Computed values

When Eu2Y2Se5 (Pbam) is calculated with r²SCAN, the density is 5.75 g/cm³, the energy above competing phases is 24 meV/atom, the cohesive energy is 5.05 eV/atom and the states at Fermi level is 0.27 per eV per atom.
We ran r2SCAN+rVV10 on NbNi2As3 (Pmmn) and found that its density is 8.25 g/cm³, its energy above competing phases is 39 meV/atom, its cohesive energy is 4.74 eV/atom and its states at Fermi level is 0.33 per eV per atom.
When Cu2ZrO4 (I4_1/a) is calculated with r2SCAN+rVV10, the density is 6.64 g/cm³, the energy above competing phases is 28 meV/atom and the cohesive energy is 5.72 eV/atom.
When Hf2S5 (Pbcn) is calculated with r2SCAN+rVV10, the density is 7.02 g/cm³, the energy above competing phases is 218 meV/atom and the cohesive energy is 5.46 eV/atom.
When RuSi3 (P-1) is calculated with r²SCAN, the density is 4.69 g/cm³, the energy above competing phases is 111 meV/atom, the cohesive energy is 5.39 eV/atom and the states at Fermi level is 0.11 per eV per atom.
When KPd2Cu3 (P6/mmm) is calculated with r²SCAN, the density is 7.33 g/cm³, the energy above competing phases is 156 meV/atom, the cohesive energy is 3.40 eV/atom and the states at Fermi level is 0.29 per eV per atom.
When CeRe4Al2 (Cmmm) is calculated with r²SCAN, the density is 12.17 g/cm³, the energy above competing phases is 77 meV/atom, the cohesive energy is 6.11 eV/atom and the states at Fermi level is 0.79 per eV per atom.
When LiMgZnCoMn2O8 (Cmc2_1) is calculated with r2SCAN+U, the density is 4.85 g/cm³ and the energy above competing phases is 32 meV/atom.
When AgTaSb2S6 (Pbcn) is calculated with r2SCAN+rVV10, the density is 5.47 g/cm³, the energy above competing phases is 5 meV/atom and the cohesive energy is 4.12 eV/atom.
We ran r2SCAN+rVV10 on boron oxyfluoride (Cc) and found that its density is 2.30 g/cm³ and its cohesive energy is 6.11 eV/atom.
We ran r2SCAN+U on ZnMnF4 (I4_1md) and found that its density is 4.40 g/cm³ and its energy above competing phases is 6 meV/atom.
When Sc2ZrTaN5 (Cm) is calculated with r²SCAN, the density is 6.29 g/cm³, the energy above competing phases is 66 meV/atom and the cohesive energy is 6.83 eV/atom.
When Na2OsF7 (P6_3mc) is calculated with r²SCAN, the density is 4.43 g/cm³, the energy above competing phases is 31 meV/atom and the cohesive energy is 4.08 eV/atom.
We ran r²SCAN on trinickel silicide (Pm-3m) (no spin) and found that its density is 8.15 g/cm³, its cohesive energy is 5.09 eV/atom and its states at Fermi level is 0.508 per eV per atom. Measurements on Ni3Si (cubic, Pm-3m) find a density of 7.9 g/cm³.
When Zr2SiO6 (C2) is calculated with r²SCAN, the density is 5.02 g/cm³, the energy above competing phases is 42 meV/atom and the cohesive energy is 7.16 eV/atom.
We ran r²SCAN on Sc4BN5 (C2) and found that its density is 4.01 g/cm³ and its cohesive energy is 6.56 eV/atom.
When GaMo2O6 (P42/mnm) is calculated with r²SCAN, the density is 6.24 g/cm³, the energy above competing phases is 39 meV/atom, the cohesive energy is 5.53 eV/atom and the states at Fermi level is 0.07 per eV per atom.
We ran r²SCAN on CoMo3S8 (P3m1) and found that its density is 4.53 g/cm³, its energy above competing phases is 44 meV/atom, its cohesive energy is 4.58 eV/atom and its states at Fermi level is 0.23 per eV per atom.
When NdTiTe3 (P2_1/m) is calculated with r2SCAN+rVV10, the density is 6.57 g/cm³, the energy above competing phases is 93 meV/atom and the states at Fermi level is 0.17 per eV per atom.
We ran r²SCAN on Cr5B2 (I4/mcm) and found that its density is 6.62 g/cm³, its energy above competing phases is 183 meV/atom, its cohesive energy is 4.32 eV/atom and its states at Fermi level is 0.67 per eV per atom.
We ran r²SCAN on InTi4N3 (R-3m) and found that its density is 6.11 g/cm³, its energy above competing phases is 25 meV/atom, its cohesive energy is 6.00 eV/atom and its states at Fermi level is 0.37 per eV per atom.
We ran r2SCAN+U+rVV10 on CoMoF7 (P-3) and found that its density is 4.10 g/cm³ and its energy above competing phases is 12 meV/atom.
We ran r²SCAN on SrW4Ge (Pmma) and found that its density is 12.24 g/cm³, its energy above competing phases is 66 meV/atom, its cohesive energy is 6.43 eV/atom and its states at Fermi level is 0.46 per eV per atom.
We ran r²SCAN on NiTi2NbN5 (C2/m) and found that its density is 6.03 g/cm³, its energy above competing phases is 101 meV/atom, its cohesive energy is 6.04 eV/atom and its states at Fermi level is 0.20 per eV per atom.